Simulation summary

formula & space group & system & theory & remark & highest-frequency Γ mode without LO–TO splitting [cm-1] \\
\hline
CN$_3$Ti$_2$V$_2$ & Imm2 & - & DFT (PBEsol) & without LO-TO splitting & 688 \\
Sr4ZnCdBi4 & Cm & +2.4% biaxial strain in the (001) plane & MACE-MPA-0 (machine-learned potential) & without LO-TO splitting & 129 \\
MgSe$_5$Sn$_4$ & R$\bar{3}$m & +1% (0001) biaxial strain & r2SCAN meta-GGA & without LO-TO splitting & 227 \\
Ba$_2$CaCuSr & P4/mmm & - & PET-OMat-S (machine-learned potential) & without LO-TO splitting & 178 \\
L10 PtV & - & -1% (001) biaxial strain & HSE12s+SOC & without LO-TO splitting & 252 \\
Be$_2$SSe & P$\bar{4}$m2 & - & DFT (PBEsol) & without LO-TO splitting & 633 \\
In3AlP3As & Amm2 & +2.4% biaxial strain in the (010) plane, other dimensions held & r2SCAN meta-GGA & without LO-TO splitting & 377 \\
Cd$_3$HgPt$_4$ & I4/mmm & same cell size and shape as Cd$_3$Pt$_4$Zn & DFT (PBEsol) & without LO-TO splitting & 196 \\
Al$_3$As$_6$Ga$_2$In & P3m1 & +1.5% (0001) biaxial strain & DFT (PBEsol) & without LO-TO splitting & 367 \\
CNbSe$_2$Ta & P3m1 & - & BEEF-vdW & without LO-TO splitting & 567 \\
LaPb$_3$Pt & I4mm & - & HSE06 hybrid DFT & without LO-TO splitting & 158 \\
FeGe$_3$La & I4mm & -2.25% (001) biaxial strain, out-of-plane dimension fixed & SevenNet-0 (machine-learned potential) & without LO-TO splitting & 280 \\
As$_2$F$_2$O$_6$Zr & P$\bar{3}$m1 & at 2 gigapascals & r²SCAN+D3(BJ) & without LO-TO splitting & 1024 \\
Be$_4$S$_7$SeZn$_4$ & P3m1 & - & r2SCAN meta-GGA & without LO-TO splitting & 621 \\
Hg$_4$Pb$_2$S$_3$Se$_3$ & P1 & - & r2SCAN meta-GGA & without LO-TO splitting & 266 \\
AlN$_2$Sc & R$\bar{3}$m & at 7.5 gigapascals & DFT (PBEsol) & without LO-TO splitting & 706 \\
TiWVC3 & P3m1 & +1% biaxial strain in the (10-10) plane & HSE06 hybrid DFT & without LO-TO splitting & 691 \\
RuAl2 & Fddd & +0.75% uniaxial strain along [010] & DFT-LDA & without LO-TO splitting & 476 \\
dicobalt nitride & Pnnm & +2.4% (001) biaxial strain & r2SCAN meta-GGA & without LO-TO splitting & 592 \\
MoS$_2$Se$_6$W$_3$ & P3m1 & - & PET-OMat-S+D3(BJ) (machine-learned potential) & without LO-TO splitting & 418 \\
BePbS$_4$Zn$_2$ & I$\bar{4}$2m & - & DFT (PBEsol) & without LO-TO splitting & 533 \\
Al$_3$AsInSb$_3$ & R3m & same cell size and shape as GaAl$_3$AsSb$_3$ & PET-OMAD-S (machine-learned potential) & without LO-TO splitting & 365 \\
Ca$_3$SSe$_2$ & Immm & - & r2SCAN meta-GGA & without LO-TO splitting & 230 \\
Se$_2$SnTa & P$\bar{6}$m2 & - & DFT (PBEsol) & without LO-TO splitting & 282 \\
AsAuTe$_4$ & C2/m & uniaxial strain ε = +1.5% along [100] & r2SCAN meta-GGA & without LO-TO splitting & 149 \\
Hf2SnS3Se3 & P3m1 & +1.5% biaxial strain in the (0001) plane & r²SCAN+D3(BJ) & without LO-TO splitting & 339 \\
SrCa2O3 & P-3m1 & - & rigid-ion Morse (force field) & without LO-TO splitting & 542 \\
In3Ga5P2As6 & R3m & +1.6% biaxial strain in the (0001) plane, other dimensions held & MACE-MPA-0+D3(BJ) (machine-learned potential) & without LO-TO splitting & 345 \\
Ca2H2BrI & P4mm & on the lattice of Sr2H2BrI & DFT (PBEsol) & without LO-TO splitting & 893 \\
SrAu4P2 & R-3m & - & PET-OMat-S (machine-learned potential) & without LO-TO splitting & 208 \\
V2MoPd & P4/mmm & - & DFT (PBEsol) & without LO-TO splitting & 287 \\
AuCoRh$_2$ & I$\bar{4}$m2 & - & HSE06 hybrid DFT & doubtful: the result may have an error that comes from the set-up or the analysis; without LO-TO splitting & 440 \\